Calculated properties

We ran DFT (r2SCAN) on wurtzite magnesium oxide and found that its dh is 10.8 pC/N, its algebraically smallest principal piezoelectric strain constant under a polar-axis field is -16.4 pC/N, its highest piezoelectric charge constant in shear is 47.3 pC/N and its largest squared coupling factor of the thickness-shear mode is 45.9 %.
When beta-B2O3 (space group Cmc21) is calculated with DFT (r2SCAN), the dh is 0.4 pC/N, the algebraically smallest principal piezoelectric strain constant under a polar-axis field is -1.6 pC/N, the highest piezoelectric charge constant in shear is 4.3 pC/N and the largest squared coupling factor of the thickness-shear mode is 5.8 %.
We ran DFT (r2SCAN) on KSiAsTe (space group Pca2₁, #29) and found that its dh is 1.7 pC/N, its algebraically smallest principal piezoelectric strain constant under a polar-axis field is -0.3 pC/N, its highest piezoelectric charge constant in shear is 2.7 pC/N and its largest squared coupling factor of the thickness-shear mode is 0.2 %.
We ran DFT (r2SCAN) on NaGeSi₂As₃ (space group P6₃, #173) and found that its dh is 8.2 pC/N, its algebraically smallest principal piezoelectric strain constant under a polar-axis field is -2.7 pC/N, its highest piezoelectric charge constant in shear is 12.7 pC/N and its largest squared coupling factor of the thickness-shear mode is 2.9 %.
When Bi₂₄V₂O₄₁ (space group P222, #16) is calculated with DFT (r2SCAN), the dh is 0.0 pC/N, the highest piezoelectric charge constant in shear is 51.4 pC/N and the largest squared coupling factor of the thickness-shear mode is 3.7 %.
When ScAlN₂ (space group Pna2₁, #33) is calculated with DFT (r2SCAN), the dh is 13.8 pC/N, the algebraically smallest principal piezoelectric strain constant under a polar-axis field is -19.1 pC/N, the highest piezoelectric charge constant in shear is 50.7 pC/N and the largest squared coupling factor of the thickness-shear mode is 40.0 %.
We ran DFT (r2SCAN) on gamma-lithium metaborate and found that its dh is 0.0 pC/N, its highest piezoelectric charge constant in shear is 11.4 pC/N, its largest squared coupling factor of the thickness-shear mode is 4.1 % and its sensor FOM (clamped thin film) is 13.9 GV/m.
We ran DFT (r2SCAN) on zinc metasilicate (ZnSiO₃) (space group R3c, #161) and found that its dh is 9.2 pC/N, its algebraically smallest principal piezoelectric strain constant under a polar-axis field is -1.8 pC/N, its highest piezoelectric charge constant in shear is 11.3 pC/N and its largest squared coupling factor of the thickness-shear mode is 6.8 %.
We ran DFT (r2SCAN) on lithium metavanadate (LiVO₃) (space group R3c, #161) and found that its dh is 8.9 pC/N, its algebraically smallest principal piezoelectric strain constant under a polar-axis field is 0.2 pC/N, its highest piezoelectric charge constant in shear is 190.1 pC/N and its largest squared coupling factor of the thickness-shear mode is 71.9 %.
We ran DFT (r2SCAN) on YGaAlN₃ (space group Cc, #9) and found that its dh is 1.2 pC/N, its highest piezoelectric charge constant in shear is 15.0 pC/N and its largest squared coupling factor of the thickness-shear mode is 12.5 %.
We ran DFT (r2SCAN) on NaLiZnTe₂ (space group P3m1, #156) and found that its dh is 4.3 pC/N, its algebraically smallest principal piezoelectric strain constant under a polar-axis field is -1.4 pC/N, its highest piezoelectric charge constant in shear is 24.0 pC/N and its largest squared coupling factor of the thickness-shear mode is 5.7 %.
We ran DFT (r2SCAN) on ScAl₁₃N₁₄ (space group P3, #143) and found that its dh is 1.4 pC/N, its algebraically smallest principal piezoelectric strain constant under a polar-axis field is -2.6 pC/N, its highest piezoelectric charge constant in shear is 7.7 pC/N and its largest squared coupling factor of the thickness-shear mode is 8.2 %.
When monoclinic tridymite (silica) (space group Cc, #9) is calculated with DFT (r2SCAN), the dh is 0.5 pC/N, the highest piezoelectric charge constant in shear is 0.9 pC/N and the largest squared coupling factor of the thickness-shear mode is 0.1 %.
We ran DFT (r2SCAN) on LaGaAlN3 (space group Cc) and found that its dh is 2.9 pC/N, its highest piezoelectric charge constant in shear is 16.3 pC/N and its largest squared coupling factor of the thickness-shear mode is 9.2 %.
We ran DFT (r2SCAN) on cesium tantalate (CsTaO₃) (space group P4mm, #99) and found that its dh is 3.2 pC/N, its algebraically smallest principal piezoelectric strain constant under a polar-axis field is -1.6 pC/N, its highest piezoelectric charge constant in shear is 16.7 pC/N and its largest squared coupling factor of the thickness-shear mode is 4.4 %.
When CaMg₅Ta₂O₂N₆ (space group P1, #1) is calculated with DFT (r2SCAN), the dh is 10.7 pC/N, the highest piezoelectric charge constant in shear is 65.4 pC/N and the largest squared coupling factor of the thickness-shear mode is 22.8 %.
When aluminum nitride (AlN) (space group I4̄3d, #220) is calculated with DFT (r2SCAN), the dh is 0.0 pC/N, the highest piezoelectric charge constant in shear is 4.5 pC/N and the largest squared coupling factor of the thickness-shear mode is 3.3 %.
When Ga₃AlN₄ (space group Cm, #8) is calculated with DFT (r2SCAN), the dh is 0.0 pC/N, the highest piezoelectric charge constant in shear is 4.1 pC/N and the largest squared coupling factor of the thickness-shear mode is 2.6 %.
We ran DFT (r2SCAN) on BeGaHfN₃ (space group Cc, #9) and found that its dh is 5.6 pC/N, its highest piezoelectric charge constant in shear is 19.8 pC/N and its largest squared coupling factor of the thickness-shear mode is 17.0 %.
When orthorhombic magnesium silicon nitride (space group Pna2₁, #33) is calculated with DFT (r2SCAN), the dh is 0.6 pC/N, the algebraically smallest principal piezoelectric strain constant under a polar-axis field is -4.0 pC/N, the highest piezoelectric charge constant in shear is 8.1 pC/N, the largest squared coupling factor of the thickness-shear mode is 8.9 % and the sensor FOM (clamped thin film) is 14.5 GV/m.
When Zr₃GeO₈ (space group I4̄2m, #121) is calculated with DFT (r2SCAN), the dh is 0.0 pC/N, the highest piezoelectric charge constant in shear is 79.5 pC/N and the largest squared coupling factor of the thickness-shear mode is 43.0 %.
When Cd3SeS2 (space group Fdd2) is calculated with r2SCAN+rVV10, the dh is 0.0 pC/N, the algebraically smallest principal piezoelectric strain constant under a polar-axis field is -6.3 pC/N, the highest piezoelectric charge constant in shear is 12.7 pC/N and the largest squared coupling factor of the thickness-shear mode is 4.4 %.
When Mg₃Te₂I₂ (space group Pmn2₁, #31) is calculated with r2SCAN+rVV10, the dh is 3.5 pC/N, the algebraically smallest principal piezoelectric strain constant under a polar-axis field is -4.4 pC/N, the highest piezoelectric charge constant in shear is 16.3 pC/N and the largest squared coupling factor of the thickness-shear mode is 3.8 %.
When CaSiAs₂ (space group Pna2₁, #33) is calculated with DFT (r2SCAN), the dh is 4.3 pC/N, the algebraically smallest principal piezoelectric strain constant under a polar-axis field is -2.1 pC/N, the highest piezoelectric charge constant in shear is 10.8 pC/N and the largest squared coupling factor of the thickness-shear mode is 1.3 %.